First-principles data

| Compound | Space group | Case | experiment | Theory | Result |
|---|---|---|---|---|---|
| TaNbO5 | P2_1/m | - | - | PBEsol | lattice parameter along the a axis 3.899 Å; b 3.833 Å; lattice constant c 12.95 Å; density 6.071 g/cm³; nearest-neighbor distance averaged over all atoms 1.889 Å; conventional unit cell angle β 90.12 ° |
| CoNi | Fd-3m | - | - | CHGNet 0.3.0 (machine-learned potential) | volume 11 A^3/atom |
| orthorhombic PtSi | Pnma | - | a = 5.93 Å (oP8, on the paper's own axes), density = 12.4 g/cm³ (orthorhombic, 298 K) | PBE | lattice parameter along the a axis 5.665 Å; b 3.622 Å; lattice constant c 6.015 Å; density 12.01 g/cm³; nearest-neighbor distance averaged over all atoms 2.444 Å; shortest nearest-neighbor distance 2.444 Å |
| CdO | F-43m | neutral O vacancy, 32-atom cell, O-rich | - | r2SCAN | formation energy 2.6 eV |
| ordered WSe1.5S0.5 | Cm | sheet, number of layers: 2 | - | PBE+D3(BJ) | nearest-neighbor distance averaged over all atoms 2.471 Å; thickness excluding van der Waals radii 9.820 Å; average layer-to-layer distance 6.365 Å |
| KLaAl8 | C2/m | - | - | PBE | shortest nearest-neighbor distance 2.619 Å |
| W2Co2BAs | Pmn21 | - | - | PBEsol | density 13.60 g/cm³; nearest-neighbor distance averaged over all atoms 2.241 Å; lattice parameter along the a axis 3.422 Å; b 6.017 Å; lattice constant c 6.775 Å; average distance from As to its 9 nearest neighbors 2.474 Å |
| CaPbZrTiO6 | Pm | - | - | PBEsol | ω_max(Γ) of the simulation cell 755.9 cm-1; hole effective mass mh* harmonically averaged over directions 2.331 m₀ |